DFT results

Task: estimate the HSE06-D3(BJ)//r2SCAN+rVV10 result for the reaction Hf(NEtMe)4 → HfC12H32N4(H)* (in which the surface's O-H bond parts, with what it took from the surface in brackets; Hf(NEtMe)4 = tetrakis(ethylmethylamido)hafnium) at a full inhibitor layer of ethanol (bound by EtOH + OH* → C2H5O* + H2O; 5.9 per nm²), less one molecule per cell, on amorphous HfO2 with 6.7 OH/nm² (lateral cell area: 1.19 nm²) (remark: not checked against measurements; an unconfirmed saddle; crowded by its periodic images; one patch of a glass that a learned potential made).
Answer: energy barrier with respect to the adsorbed state 0.76 eV

Task: estimate the r2SCAN+rVV10 result for the reaction Ru(chd)(CO)2* + H2 → Ru(chd)(CO)(H2)* + CO on TiN(111), with a full layer of O in the places of the next N, and H on one O in three, carrying the product of Ru(chd)(CO)3 → Ru(chd)(CO)2* + CO (lateral cell area: 0.93 nm²) (remark: not checked against measurements; the ligand could probably leave far faster unaided; the saddle may be that of another motion).
Answer: energy barrier with respect to the adsorbed state 1.77 eV, transition-state energy referenced to the reactants at infinite separation 1.66 eV and largest barrier from a minimum on the path itself 1.83 eV